Simulation summary

When a V_S-Ta_Mo pair in 2H-molybdenum disulphide (P6₃/mmc) (2H stacking, cell parameters taken from experiment, defect charge -1) is calculated with r2SCAN (remark: such values missed their lab check, which had only other elements), the ΔEB(Mo 3d) relative to the perfect crystal (initial state, mean of 2 atoms 2.5 Å from the defect centre) is -0.61 eV, the ΔEB(S 2p) relative to the perfect crystal (initial state, mean of 2 atoms 2.5 Å from the defect centre) is -0.65 eV, the ΔEB(S 2p) w.r.t. perfect bulk (initial-state approx., 1 atom, 2.6 Å from defect center) is -0.79 eV, the ΔEB(S 2p) relative to the perfect crystal (initial state, mean of 2 atoms 3.3 Å from the defect centre) is -0.40 eV, the ΔEB(Mo 3d) relative to the perfect crystal (initial state, mean of 2 atoms 3.4 Å from the defect centre) is -0.45 eV and the ΔEB(S 2p) relative to the perfect crystal (initial state, mean of 2 atoms 3.4 Å from the defect centre) is -0.61 eV.